First-principles data

a freestanding ZnO thin film with (0001) orientation and 7 cation layers derived from the wurtzite structure (P63mc) (2×2 supercell, 2 OH⁻ added on the face P points toward and 2 H⁺ on the opposite face, 1 substitutional Mg_Zn per 36 Å² in the outermost cation layer of the face P points toward) was studied in one-shot HSE06 on r²SCAN+rVV10 orbitals and geometries (remark: the same calculation in r2SCAN+rVV10 missed its lab check), where its segregation energy relative to the film centre, negative if favourable equals -0.222 eV per Mg.
Within r²SCAN+rVV10, the band of the bend of OH bonded to Si (mixed with the Si-O stretch of OH bonded to Si; one mode per cell) at the reacting site before the step O-HfCl3* + H2Se → O-HfCl2(SeH)* + HCl (earlier: HfCl4 binds at O-H and loses Cl as HCl) on α-cristobalite SiO2(101) with 4.9 single silanols per nm² (1.6 nm² cell) (remark: not checked against measurements) is found to have an IR intensity per cell with the field normal to the surface of 49 km/mol.
the first transition state in the aqueous cleavage of the Si-O bond of Si(OSiH3)F2-OSiH3 (a cluster model of SiO2) by H3PO4 (no further explicit waters, etchant at 1 mol/L, associative path; at this point: Si-O forms) was studied in ωB97M-V/SMD//B3LYP-D4, where its Wiberg bond index (WBI) for the Si-O bond to the departing group equals 0.70, its IAO charge on the central Si atom equals 2.01 e, its net atomic charge of the leaving O from IAO population analysis equals -1.01 e and its Wiberg index of the developing Si···O bond equals 0.23.
Within rev-vdW-DF2, CH3CHCHC(CH3)O* → CH3CCHC(CH3)O* + H* on the Al-terminated NiAl(100) surface is found to have a transition-state C–H bond length for the bond being broken of 1.74 Å, a TS imaginary mode frequency with a frozen slab (absolute value) of 728 cm^-1, a Q_ads^TS (Bader, net) of -1.76 e and a ZPVE correction to the forward barrier height of -0.17 eV.
Within LAK on r²SCAN geometries, an O atom (neighbours Ga at 1.88 Å (which has 4 O), Ga at 1.96 Å (5 O), Ga at 2.02 Å (5 O); 2.61 Å from the defect) at an O vacancy (charge +2; the missing O was bonded to 1 In and 2 Ga; nearest metals In at 1.8 Å, Ga at 2.2 Å, Ga at 2.5 Å, In at 3.2 Å and Ga at 3.5 Å) in amorphous In-Ga-Zn oxide (In:Ga:Zn = 1:4:1) (remark: such values missed their lab check; a learned potential made the glass; includes a lasting rearrangement of the glass) is found to have a C_Q(¹⁷O) of 7.10 MHz and a η_Q of 0.33.
Within PBEsol on r²SCAN geometries, interstitial Fe in Ta2N (P-31m) (remark: not checked against measurements) is found to have a dissolution energy of Fe, referenced to bulk Fe of 4.18 eV.
Within harmonic transition-state theory on rev-vdW-DF2, the reaction SiH3CH3* → CH3* + SiH3* on Si-terminated NbSi2(10-12) precovered with 7.8 CH3 per nm² (cell cross-section 1.53 nm^2) (remark: this method missed its lab check on clean surfaces' barriers; the surface itself rearranges; the barrier may be far too high, as the path may not begin at the reactant's lowest pose; the layer rearranges into a higher form than its reference, and a lower one may exist; may include a further rebuilding of the surface; only an estimate, as no saddle converged) is found to have a log10 of the forward rate constant in s⁻¹ at 200 °C of -4.7, a log10 of the forward rate constant in s⁻¹ at 300 °C of -2.1 and a log10 of the forward rate constant in s⁻¹ at 400 °C of -0.4.
Within PBEsol, Ge self-diffusion in bulk diamond-cubic Ge (charge state 0) (remark: not checked against measurements) is found to have a sum of migration energy and any defect formation energy of 2.45 eV.